Sb2OSe2 (C2/m), electrons
functional: r2SCAN+SOC
remark: The undoped crystal's own electrons and holes change the coefficient by 10 μV/K or more up to 10¹⁸ per cm³ at 900 K, and the second set's often at heavier doping and lower temperature too. Those values hang on the gap, and on giving electrons and holes the same relaxation time. r2SCAN usually makes a gap too narrow. HSE06 gives these bands a gap of 1.35 eV
Seebeck coefficient at 300 K (doping 1e+18 per cm³): -528 μV/K
Seebeck coefficient at 300 K (doping 1e+19 per cm³): -334 μV/K
Seebeck coefficient at 300 K (doping 1e+20 per cm³): -159 μV/K
Seebeck coefficient at 300 K (doping 1e+21 per cm³): -15 μV/K

Ag2AlAsSe4 (I-4)
functional: r2SCAN+rVV10
remark: has imaginary modes; without LO-TO splitting
highest zone-center phonon frequency: 338 cm⁻¹

rock-salt InN (Fm-3m), electrons
functional: r2SCAN+SOC
remark: The undoped crystal's own electrons and holes change the coefficient by 10 μV/K or more up to 10¹⁸ per cm³ at 600 K and up to 10¹⁹ at 900 K, and the second set's often at heavier doping and lower temperature too. Those values hang on the gap, and on giving electrons and holes the same relaxation time. r2SCAN usually makes a gap too narrow. HSE06 gives these bands a gap of 0.96 eV
Seebeck coefficient at 300 K (doping 1e+18 per cm³): -194 μV/K
Seebeck coefficient at 300 K (doping 1e+19 per cm³): -62 μV/K

CuIn2PS2 (I-4m2)
functional: r2SCAN
remark: may be too low, without LO-TO splitting
highest phonon frequency: 351 cm-1

InBaIO6 (P312, trigonal), at 600 K
functional: r2SCAN
lattice thermal conductivity within one 100 nm grain (a): 2.0 W/(m K)
lattice thermal conductivity within one 100 nm grain (b): 2.0 W/(m K)
lattice thermal conductivity within one 100 nm grain (c): 1.3 W/(m K)

scandium tellurate (P321, trigonal)
functional: r2SCAN
computed least direct gap: 3.83 eV
computed band gap with spin-orbit coupling: 3.73 eV

MgGeF4 (C2, monoclinic), at 300 K
functional: r2SCAN+rVV10
cubic forces at classical thermal displacements percent of harmonic: 20
four phonon percent of heat carrying phonons scattering: 16
tunnelling percent of conductivity: 20

GaNa2KO3 (Pnma, orthorhombic)
functional: r2SCAN
rms displacement at 298 K (Ga, a): 0.073 Å
rms displacement at 298 K (Ga, b): 0.072 Å
rms displacement at 298 K (Ga, c): 0.080 Å
rms displacement at 298 K (O, a): 0.112 Å
rms displacement at 298 K (O, b): 0.109 Å
rms displacement at 298 K (O, c): 0.106 Å

KSnSO4F (P-1, triclinic)
functional: r2SCAN
formation energy: -1.91 eV per atom

Pt2AgSe3 (P-3m1, trigonal), holes
functional: r2SCAN+SOC
remark: The undoped crystal's own electrons and holes change the coefficient by 10 μV/K or more up to 10¹⁹ per cm³ at 300 K, up to 10²⁰ at 600 K and up to 10²¹ at 900 K, and the second set's often at heavier doping and lower temperature too. Those values, of which some even have their sign reversed, hang on the gap, and on giving electrons and holes the same relaxation time. r2SCAN usually makes a gap too narrow. HSE06 gives these bands a gap of 0.55 eV
Seebeck coefficient at 900 K (doping 1e+18 per cm³): -194 μV/K
Seebeck coefficient at 900 K (doping 1e+19 per cm³): -190 μV/K
Seebeck coefficient at 900 K (doping 1e+20 per cm³): -119 μV/K
Seebeck coefficient at 900 K (doping 1e+21 per cm³): 154 μV/K

Bi2NdO4I (P4/mmm, tetragonal), holes
functional: HSE06
highest power factor over relaxation time (300 K): 16 ×10¹⁰ W/(m K² s)
highest power factor over relaxation time (600 K): 34 ×10¹⁰ W/(m K² s)
highest power factor over relaxation time (900 K): 59 ×10¹⁰ W/(m K² s)

rubidium guanidinate (Pnma, orthorhombic), mobile electrons
functional: HSE06+SOC
highest power factor over relaxation time (300 K): 22 ×10¹⁰ W/(m K² s)
highest power factor over relaxation time (600 K): 41 ×10¹⁰ W/(m K² s)
highest power factor over relaxation time (900 K): 53 ×10¹⁰ W/(m K² s)